Relaxed structures from a DFT study of a Si dangling bond (backed by three Si) near the interface of HfO2 on Si(001)

They can include metastable forms and reference structures, such as a clean host or a free molecule. Learned potentials proposed many of the starting structures, and made any amorphous part.

A reaction's end (FH5Hf39O91Si104), relaxed in r2SCAN:
240
Lattice="10.8885 0 0 0 10.8885 0 -0.3885 -0.5417 31.6355" pbc="T T T"
O 1.288 9.342 0.149
O 1.171 4.143 0.27
Si 7.616 8.365 0.385
Si 0.131 10.483 0.406
Si 5.327 10.688 0.413
Si 2.375 3.06 0.557
Si 7.42 3.169 0.725
Si 5.81 4.966 0.723
Si 10.845 5.182 0.651
Si 2.356 8.215 0.673
Si 1.204 1.308 1.683
Si 9.295 9.475 1.686
Si 6.503 1.325 1.818
Si 9.277 4.018 1.915
Si 3.947 4.107 1.92
Si 6.669 6.787 1.895
Si 3.892 9.493 1.865
Si 1.111 6.744 1.959
Si 7.98 -0.021 3.093
Si 10.695 2.6 3.138
Si 2.524 0.011 3.166
Si 5.25 8.122 3.213
Si 10.598 8.151 3.186
Si 5.191 2.653 3.262
Si 2.558 5.443 3.26
Si 8.026 5.465 3.284
Si 9.319 1.303 4.524
Si 1.16 4.017 4.513
Si 1.124 9.522 4.502
Si 6.631 9.517 4.507
Si 3.846 1.317 4.609
Si 6.598 4.06 4.553
Si 3.88 6.808 4.607
Si 9.353 6.805 4.638
Si 5.26 -0.039 5.898
Si 10.666 -0.035 5.9
Si 2.494 2.697 5.93
Si 7.973 2.69 5.886
Si 5.238 5.417 5.927
Si 10.728 5.402 5.907
Si 2.486 8.172 5.898
Si 7.954 8.172 5.92
Si 9.334 4.057 7.241
Si 3.874 9.507 7.247
Si 1.128 1.335 7.262
Si 6.606 1.336 7.263
Si 3.868 4.061 7.285
Si 1.17 6.781 7.279
Si 6.599 6.8 7.261
Si 9.313 9.513 7.287
Si 2.516 -0.016 8.59
Si 7.954 -0.014 8.648
Si 5.242 2.695 8.626
Si 10.677 2.708 8.616
Si 7.979 5.436 8.582
Si 5.218 8.141 8.609
Si 10.674 8.14 8.623
Si 2.524 5.429 8.654
Si 6.622 4.092 9.942
Si 1.169 9.512 9.95
Si 3.851 1.334 9.972
Si 9.324 1.368 9.985
Si 1.143 4.057 9.994
Si 3.9 6.785 10.004
Si 9.318 6.773 9.982
Si 6.557 9.503 9.98
Si 5.192 -0.019 11.343
Si 10.719 0.006 11.3
Si 2.506 2.692 11.35
Si 7.982 2.773 11.317
Si 5.268 5.404 11.343
Si 7.903 8.105 11.31
Si 2.519 8.161 11.319
Si 10.684 5.427 11.356
Si 9.3 9.513 12.537
Si 6.551 1.443 12.593
Si 1.15 1.352 12.744
Si 3.901 4.034 12.69
Si 1.206 6.775 12.678
Si 3.823 9.51 12.732
Si 9.325 4.101 12.756
Si 6.59 6.744 12.754
Si 7.961 0.073 13.785
Si 10.637 8.153 13.88
Si 2.489 -0.004 14.139
Si 5.236 2.698 14.103
Si -0.164 2.764 14.113
Si 2.601 5.407 14.057
Si 5.167 8.101 14.052
Si 7.96 5.41 14.179
Si 6.604 9.609 15.067
Si 9.216 1.383 15.262
Si 1.027 9.461 15.33
Si 9.434 6.818 15.384
Si 3.92 1.301 15.533
Si 1.27 4.086 15.494
Si 6.568 4.034 15.564
Si 3.918 6.731 15.555
Si 8.081 8.442 16.351
Si 10.275 -0.213 16.534
Si 1.941 7.624 16.456
Si 5.517 -0.023 16.714
Si 0.296 5.875 16.666
Si 7.638 2.301 16.761
Si 2.897 2.967 16.868
Si 5.128 5.218 17.05
O 8.95 9.734 17.063
O 6.579 1.12 17.282
O 7.015 7.697 17.294
O 4.001 4.055 17.5
O 5.008 9.862 17.948
O 10.642 0.461 17.995
H 8.326 2.837 17.962
O 2.175 8.17 18.02
O 0.007 5.461 18.208
O 2.4 2.302 18.28
F -0.172 8.667 18.35
H 1.273 8.443 18.38
O 5.73 5.779 18.471
H 3.187 7.751 18.863
Hf 6.048 8.013 18.988
Hf 9.434 10.033 19.302
Hf 1.032 1.393 19.448
O 7.817 8.906 19.436
O 3.919 7.803 19.592
O 1.718 10.308 19.638
Hf 3.731 10.086 19.724
O -0.229 2.865 19.802
O 8.187 0.771 19.86
O 4.419 1.049 19.928
O 8.605 6.135 19.913
O 6.019 3.006 20
Hf 10.167 4.878 19.96
Hf 3.998 3.146 20.274
Hf 6.851 4.915 20.423
O 2.52 4.545 20.525
O 8.552 3.751 20.595
O 5.529 9.658 20.577
O 6.47 7.066 20.675
O 10.047 8.758 20.743
O 10.568 0.371 20.781
Hf 6.372 0.792 20.759
O 2.162 1.968 21.075
O 4.857 5.011 21.096
Hf 8.289 7.786 21.218
Hf 9.256 1.982 21.312
Hf 3.361 6.543 21.282
O 0.362 5.311 21.565
Hf 0.935 9.619 21.584
O 1.59 7.664 21.651
O 3.073 10.064 21.675
O 7.558 9.933 21.974
O 7.373 1.909 22.133
O 4.149 2.834 22.287
Hf 1.644 3.802 22.287
O 4.488 7.645 22.343
O 6.976 4.98 22.475
O 9.199 6.441 22.501
O -0.218 2.813 22.554
O 5.299 0.45 22.652
Hf 3.238 0.889 22.796
Hf 5.687 9.158 22.831
O 3.087 5.375 22.991
Hf 0.218 6.805 23.078
O 1.204 -0.116 23.231
O 10.425 8.839 23.248
Hf 5.116 4.479 23.264
O 7.417 7.966 23.26
O 9.239 0.748 23.441
O 2.065 2.313 23.7
Hf 8.671 9.73 23.769
Hf 0.231 1.503 24.106
Hf 6.861 1.457 24.061
O 0.893 5.042 24.089
Hf 7.88 6.003 24.055
O 6.217 3.26 24.364
O 1.766 7.678 24.416
O 3.332 -0.255 24.526
O 5.764 5.979 24.535
O 6.661 10.347 24.522
O 4.968 8.579 24.784
O 9.982 6.642 24.905
Hf 2.673 5.915 25.017
O 3.765 4.173 25.141
O 8.589 4.424 25.236
Hf 1.669 9.547 25.293
O 5.14 1.382 25.558
O 0.286 2.861 25.57
O 0.726 0.386 25.793
O 8.028 1.484 25.784
Hf 10.547 4.8 25.811
O 8.843 9.604 25.755
O 7.674 7.046 25.861
Hf 4.825 10.299 25.903
Hf 5.692 7.252 26.121
Hf 4.361 2.928 26.524
O 3.702 6.791 26.541
O 1.453 5.617 26.603
Hf 9.43 7.764 26.61
O 0.362 8.709 26.747
Hf 7.797 3.261 26.819
O 3.069 9.475 26.793
O 5.937 4.141 26.921
O 6.227 9.179 27.087
Hf 8.019 -0.151 27.339
Hf 0.471 1.809 27.383
O 2.488 2.675 27.403
O 9.771 3.361 27.366
O 9.913 5.983 27.545
O 4.5 0.348 27.926
O 9.826 0.482 27.892
O 7.09 1.682 28.025
O 6.139 6.71 28.128
Hf 2.368 6.655 28.174
O 8.92 8.886 28.254
O 1.441 0.211 28.563
O 7.841 4.303 28.747
O 3.683 5.259 28.726
Hf -0.064 9.713 28.729
O 4.737 2.932 28.814
Hf 3.128 9.925 28.803
Hf 5.878 4.867 28.893
Hf 10.067 4.606 29.039
O 1.644 8.463 29.023
O 0.507 2.963 29.119
O 6.932 -0.465 29.218
Hf 2.475 3.617 29.209
O 1.202 5.362 29.225
O 4.353 8.398 29.23
Hf 6.342 8.459 29.197
Hf 5.65 1.15 29.301
O 7.48 7.34 30.498
O 10.189 10.275 30.531
O 4.401 -0.07 30.622
O 2.758 2.399 30.766
O 5.378 4.87 30.806
H 7.239 2.3 30.875
O 9.743 5.12 30.924
H 2.625 6.995 31.156
O 6.053 8.99 31.572

A reaction's end (FH5Hf39O91Si104), relaxed in HSE06:
240
Lattice="10.8885 0 0 0 10.8885 0 -0.3885 -0.5417 31.6355" pbc="T T T"
O 1.335 9.369 0.186
O 1.181 4.153 0.307
Si 7.641 8.405 0.407
Si 0.161 10.493 0.407
Si 5.375 10.733 0.447
Si 2.398 3.085 0.562
Si 5.83 4.984 0.74
Si 10.864 5.201 0.658
Si 2.393 8.239 0.71
Si 7.445 3.197 0.77
Si 1.227 1.33 1.688
Si 9.328 9.498 1.706
Si 6.535 1.355 1.868
Si 9.301 4.049 1.941
Si 3.971 4.122 1.936
Si 6.689 6.814 1.903
Si 3.93 9.526 1.888
Si 1.132 6.763 1.974
Si 8.015 -0.001 3.119
Si 10.722 2.621 3.15
Si 2.547 0.036 3.178
Si 5.277 8.144 3.232
Si 10.622 8.169 3.204
Si 5.21 2.677 3.29
Si 2.581 5.461 3.273
Si 8.044 5.494 3.299
Si 9.35 1.325 4.543
Si 1.185 4.035 4.528
Si 1.15 9.543 4.512
Si 6.661 9.536 4.526
Si 3.864 1.337 4.628
Si 6.62 4.086 4.568
Si 3.904 6.827 4.619
Si 9.374 6.827 4.656
Si 5.283 -0.021 5.909
Si 10.694 -0.018 5.915
Si 2.516 2.717 5.948
Si 7.995 2.711 5.895
Si 5.26 5.437 5.941
Si 10.75 5.419 5.919
Si 2.507 8.192 5.907
Si 7.978 8.19 5.941
Si 1.151 1.352 7.277
Si 6.63 1.355 7.272
Si 3.892 4.079 7.3
Si 9.355 4.073 7.251
Si 1.193 6.799 7.288
Si 6.62 6.817 7.276
Si 3.894 9.525 7.255
Si 9.342 9.528 7.303
Si 2.539 0.001 8.601
Si 5.266 2.711 8.639
Si 10.695 2.721 8.624
Si 7.999 5.449 8.593
Si 5.233 8.158 8.617
Si 10.701 8.152 8.641
Si 7.978 0 8.652
Si 2.545 5.447 8.661
Si 3.874 1.35 9.982
Si 9.344 1.377 9.992
Si 1.162 4.073 9.995
Si 6.645 4.107 9.956
Si 3.919 6.801 10.014
Si 9.339 6.78 9.992
Si 1.198 9.527 9.964
Si 6.576 9.52 9.978
Si 5.217 -0.007 11.347
Si 10.74 0.019 11.308
Si 2.526 2.716 11.348
Si 8.001 2.775 11.324
Si 7.913 8.114 11.302
Si 2.546 8.175 11.336
Si 5.29 5.424 11.351
Si 10.701 5.426 11.367
Si 9.303 9.524 12.524
Si 6.563 1.457 12.604
Si 1.176 1.373 12.74
Si 3.916 4.059 12.691
Si 1.217 6.786 12.68
Si 3.874 9.511 12.744
Si 9.35 4.084 12.768
Si 6.615 6.761 12.764
Si 7.971 0.074 13.783
Si 10.616 8.147 13.865
Si 2.537 0.025 14.108
Si 5.245 2.724 14.103
Si -0.14 2.754 14.141
Si 2.62 5.436 14.061
Si 5.218 8.117 14.094
Si 7.974 5.397 14.167
Si 6.666 9.626 15.127
Si 1.039 9.492 15.235
Si 9.229 1.349 15.278
Si 9.433 6.794 15.383
Si 3.94 1.322 15.527
Si 1.301 4.11 15.497
Si 6.568 4.064 15.565
Si 3.936 6.742 15.575
Si 1.942 7.696 16.38
Si 8.095 8.383 16.412
Si 10.317 -0.264 16.532
Si 5.537 0.019 16.725
Si 7.661 2.335 16.736
Si 0.313 5.892 16.67
Si 2.904 2.966 16.877
Si 5.129 5.225 17.094
O 9.178 9.509 17.17
O 6.615 1.158 17.266
O 6.967 7.701 17.311
O 4.04 4.016 17.497
F 2.158 8.474 17.819
H 8.36 2.875 17.929
O 10.64 0.401 17.999
O 5.007 9.954 17.952
O 0.068 5.469 18.231
O 2.355 2.315 18.269
O 5.736 5.77 18.508
H 2.474 7.134 18.692
H 1.635 5.801 18.864
O 2.492 6.233 19.041
Hf 6.017 8.019 19.063
Hf 9.273 10.229 19.303
O 7.776 8.967 19.417
Hf 1.025 1.398 19.487
O 4.019 7.979 19.626
O 1.689 10.327 19.607
Hf 3.699 10 19.713
O 10.581 2.833 19.788
O 8.594 6.127 19.828
O 8.107 0.88 19.885
O 4.37 1.056 19.976
Hf 10.107 4.841 19.985
O 6.01 3.01 20.058
Hf 3.982 3.111 20.288
O 10.155 8.741 20.296
Hf 6.84 4.946 20.463
O 2.466 4.384 20.612
O 5.544 9.745 20.609
O 8.523 3.771 20.692
O 10.492 0.374 20.779
Hf 6.282 0.856 20.802
O 6.563 7.117 20.754
O 4.81 5.03 21.05
O 2.106 1.887 21.117
Hf 3.311 6.54 21.1
Hf 8.423 7.857 21.184
Hf 9.222 1.987 21.394
O 0.35 5.268 21.539
Hf 0.886 9.567 21.488
O 1.524 7.637 21.611
O 2.989 10.038 21.656
O 7.642 9.873 21.896
O 7.335 1.908 22.211
O 4.106 2.825 22.299
O 4.43 7.637 22.286
Hf 1.648 3.769 22.354
O 9.142 6.328 22.415
O 6.896 4.93 22.505
O -0.219 2.796 22.583
O 5.267 0.424 22.67
Hf 5.69 9.054 22.739
Hf 3.221 0.83 22.765
O 10.165 8.709 22.834
O 3.051 5.426 22.941
Hf 0.162 6.759 23.004
Hf 5.024 4.518 23.246
O 1.084 -0.289 23.289
O 7.426 7.947 23.256
O 9.255 0.733 23.402
O 2.051 2.212 23.71
Hf 8.613 9.739 23.731
Hf 7.846 5.999 24.025
Hf 0.218 1.438 24.109
Hf 6.766 1.474 24.112
O 0.873 5.032 24.068
O 6.001 3.245 24.444
O 1.631 7.714 24.364
O 3.311 -0.289 24.512
O 5.748 5.978 24.53
O 6.694 10.344 24.47
O 9.94 6.637 24.845
O 4.986 8.566 24.755
Hf 2.625 5.989 24.952
O 3.673 4.234 25.091
O 8.56 4.41 25.225
Hf 1.673 9.558 25.282
O 5.113 1.321 25.587
O 0.253 2.837 25.55
O 8.894 9.597 25.718
O 0.744 0.381 25.814
O 7.998 1.502 25.768
Hf 10.524 4.785 25.776
O 7.666 7.03 25.852
Hf 4.809 10.252 25.892
Hf 5.691 7.238 26.113
Hf 4.391 2.987 26.406
O 1.423 5.645 26.548
O 3.67 6.814 26.495
Hf 9.427 7.756 26.579
O 0.366 8.688 26.754
O 3.08 9.463 26.796
Hf 7.807 3.279 26.852
O 5.943 4.169 26.919
O 6.242 9.172 27.058
Hf 8.035 -0.146 27.312
Hf 0.497 1.813 27.371
O 2.525 2.686 27.353
O 9.786 3.371 27.365
O 9.911 5.973 27.515
O 4.519 0.305 27.941
O 9.841 0.48 27.873
O 7.12 1.687 28.022
Hf 2.336 6.646 28.118
O 6.125 6.718 28.131
O 8.92 8.885 28.221
O 1.452 0.203 28.56
O 7.836 4.312 28.745
O 3.683 5.275 28.689
Hf -0.051 9.709 28.701
O 4.745 2.934 28.788
Hf 3.143 9.914 28.798
Hf 5.863 4.871 28.897
Hf 10.099 4.61 29.027
O 1.667 8.445 29.005
O 0.544 2.966 29.094
O 6.961 -0.455 29.184
Hf 2.518 3.609 29.168
O 1.213 5.349 29.187
Hf 6.386 8.473 29.182
Hf 5.657 1.148 29.275
O 4.415 8.462 29.281
O 7.495 7.378 30.523
O 10.223 10.241 30.525
O 4.466 -0.004 30.67
O 2.768 2.441 30.769
O 5.375 4.853 30.816
H 7.274 2.314 30.93
O 9.78 5.115 30.918
H 2.657 7.017 31.195
O 6.105 9.046 31.623

A reaction's end (FH5Hf39O91Si104), relaxed in HSE06:
240
Lattice="10.8885 0 0 0 10.8885 0 -0.3885 -0.5417 31.6355" pbc="T T T"
O 1.331 9.361 0.18
O 1.186 4.148 0.299
Si 7.635 8.392 0.399
Si 0.161 10.489 0.41
Si 5.362 10.715 0.441
Si 2.399 3.077 0.564
Si 5.83 4.976 0.738
Si 10.867 5.192 0.661
Si 2.388 8.231 0.709
Si 7.442 3.187 0.765
Si 1.228 1.321 1.692
Si 9.324 9.488 1.7
Si 6.53 1.342 1.857
Si 9.302 4.037 1.938
Si 3.972 4.114 1.936
Si 6.691 6.804 1.903
Si 3.925 9.513 1.891
Si 1.133 6.754 1.976
Si 8.012 -0.011 3.115
Si 2.547 0.028 3.182
Si 10.723 2.612 3.151
Si 5.279 8.134 3.232
Si 10.621 8.161 3.203
Si 5.212 2.666 3.287
Si 2.583 5.452 3.274
Si 8.047 5.484 3.298
Si 9.35 1.314 4.54
Si 1.188 4.026 4.528
Si 1.15 9.532 4.515
Si 6.662 9.526 4.525
Si 3.868 1.327 4.631
Si 6.623 4.074 4.567
Si 3.907 6.816 4.621
Si 9.377 6.817 4.657
Si 5.287 -0.032 5.912
Si 10.694 -0.027 5.916
Si 2.519 2.708 5.95
Si 7.999 2.7 5.896
Si 5.264 5.426 5.943
Si 10.755 5.41 5.921
Si 2.512 8.181 5.909
Si 7.981 8.181 5.941
Si 1.155 1.342 7.278
Si 6.636 1.344 7.275
Si 3.896 4.068 7.302
Si 9.362 4.062 7.252
Si 1.2 6.788 7.292
Si 6.625 6.806 7.277
Si 3.902 9.511 7.258
Si 9.343 9.52 7.305
Si 2.545 -0.011 8.6
Si 5.272 2.699 8.639
Si 10.701 2.712 8.629
Si 8.008 5.439 8.592
Si 5.244 8.146 8.623
Si 10.706 8.145 8.638
Si 7.982 -0.008 8.661
Si 2.553 5.436 8.669
Si 3.881 1.334 9.981
Si 9.352 1.37 10.001
Si 1.17 4.059 10.004
Si 6.654 4.095 9.953
Si 3.93 6.79 10.022
Si 9.349 6.772 9.99
Si 1.201 9.518 9.963
Si 6.585 9.508 9.991
Si -0.138 0.009 11.315
Si 8.009 2.772 11.331
Si 7.934 8.105 11.313
Si 2.549 8.168 11.334
Si 5.216 -0.02 11.356
Si 2.536 2.692 11.352
Si 5.305 5.407 11.354
Si 10.711 5.425 11.367
Si 9.331 9.509 12.542
Si 6.573 1.442 12.604
Si 3.931 4.034 12.686
Si 1.233 6.777 12.683
Si 1.188 1.355 12.755
Si 9.357 4.094 12.77
Si 6.633 6.747 12.765
Si 3.859 9.505 12.755
Si 7.984 0.062 13.784
Si 10.654 8.141 13.892
Si 2.637 5.413 14.043
Si 5.253 2.701 14.109
Si -0.122 2.767 14.127
Si 5.208 8.09 14.07
Si 2.52 -0.003 14.155
Si 8.002 5.412 14.192
Si 6.648 9.6 15.091
Si 9.246 1.368 15.252
Si 1.051 9.447 15.329
Si 9.482 6.803 15.418
Si 1.308 4.123 15.488
Si 3.93 6.723 15.55
Si 3.946 1.306 15.551
Si 6.582 4.047 15.559
Si 8.095 8.399 16.387
Si 10.288 -0.247 16.523
Si 2.017 7.703 16.532
Si 5.557 -0.015 16.72
Si 7.671 2.317 16.722
Si 0.371 5.9 16.723
Si 2.901 2.982 16.866
Si 5.142 5.215 17.068
O 9.021 9.662 17.128
O 6.632 1.13 17.255
O 6.995 7.694 17.313
O 4.021 4.041 17.529
H 8.361 2.85 17.922
O 2.493 8.469 17.917
O 10.605 0.412 18.006
O 5.075 9.906 17.977
O 0.018 5.296 18.186
F -0.182 7.983 18.183
O 2.338 2.344 18.268
O 5.75 5.76 18.495
H 3.034 7.882 18.508
Hf 6.03 8.005 19.029
H 10.543 8.145 19.167
Hf 9.22 10.265 19.288
Hf 0.999 1.41 19.448
O 7.778 8.943 19.433
O 3.987 7.806 19.646
O 1.66 10.366 19.64
Hf 3.665 9.988 19.651
O 10.559 2.816 19.815
O 8.058 0.879 19.862
O 4.298 1.041 19.926
Hf 10.122 4.838 19.943
O 8.609 6.145 19.872
O 5.955 2.989 20.045
Hf 3.929 3.16 20.228
O 10.15 8.724 20.328
Hf 6.833 4.946 20.447
O 2.488 4.564 20.516
O 8.496 3.762 20.63
O 5.484 9.718 20.593
O 6.539 7.106 20.746
O 10.448 0.364 20.772
Hf 6.221 0.892 20.765
O 2.085 1.992 21.068
O 4.825 5.037 21.068
Hf 3.352 6.584 21.203
Hf 8.369 7.838 21.211
Hf 9.206 2.002 21.379
O 0.333 5.277 21.54
Hf 0.895 9.596 21.503
O 1.532 7.646 21.595
O 2.989 10.045 21.632
O 7.624 9.868 21.894
O 7.312 1.911 22.177
O 4.062 2.858 22.252
Hf 1.643 3.807 22.293
O 4.446 7.64 22.371
O 6.911 4.942 22.498
O 9.144 6.356 22.45
O 5.245 0.455 22.638
O -0.24 2.819 22.57
Hf 3.197 0.856 22.743
Hf 5.694 9.115 22.759
O 10.195 8.744 22.867
O 3.048 5.407 22.962
Hf 0.164 6.769 23.013
Hf 5.037 4.508 23.241
O 1.103 -0.224 23.255
O 7.414 7.957 23.26
O 9.226 0.759 23.416
O 2.035 2.258 23.674
Hf 8.62 9.749 23.73
Hf 7.842 6 24.038
Hf 0.212 1.482 24.099
Hf 6.794 1.48 24.096
O 0.869 5.045 24.068
O 6.028 3.245 24.403
O 1.65 7.723 24.362
O 6.676 10.351 24.429
O 3.315 -0.256 24.498
O 5.744 5.98 24.532
O 4.982 8.59 24.77
O 9.947 6.651 24.858
Hf 2.627 5.978 24.969
O 3.69 4.232 25.116
O 8.562 4.416 25.233
Hf 1.675 9.572 25.286
O 5.135 1.34 25.595
O 0.263 2.856 25.554
O 8.865 9.605 25.717
O 0.738 0.397 25.794
O 7.993 1.501 25.778
Hf 10.526 4.801 25.784
O 7.663 7.04 25.856
Hf 4.799 10.275 25.901
Hf 5.688 7.253 26.11
Hf 4.385 2.981 26.44
O 3.669 6.829 26.5
O 1.427 5.651 26.562
Hf 9.424 7.768 26.582
O 0.358 8.713 26.739
O 3.071 9.494 26.792
Hf 7.812 3.276 26.862
O 5.951 4.16 26.92
O 6.238 9.191 27.06
Hf 8.03 -0.143 27.328
Hf 0.496 1.82 27.373
O 2.52 2.686 27.368
O 9.791 3.381 27.367
O 9.912 5.988 27.522
O 4.517 0.318 27.949
O 9.841 0.489 27.873
O 7.123 1.688 28.04
Hf 2.353 6.656 28.135
O 6.125 6.723 28.126
O 8.922 8.899 28.224
O 1.45 0.213 28.556
O 7.841 4.317 28.747
O 3.69 5.271 28.69
Hf -0.053 9.719 28.706
O 4.747 2.935 28.789
Hf 3.14 9.929 28.813
Hf 5.869 4.875 28.897
Hf 10.101 4.621 29.032
O 1.66 8.458 28.999
O 0.541 2.973 29.098
O 6.95 -0.457 29.197
Hf 2.512 3.614 29.182
O 1.219 5.359 29.196
Hf 6.366 8.472 29.189
Hf 5.659 1.153 29.292
O 4.387 8.44 29.25
O 7.485 7.369 30.511
O 10.226 10.249 30.527
O 4.443 -0.032 30.655
O 2.77 2.432 30.769
O 5.379 4.849 30.813
H 7.264 2.308 30.921
O 9.782 5.116 30.922
H 2.653 7.013 31.191
O 6.087 9.025 31.601
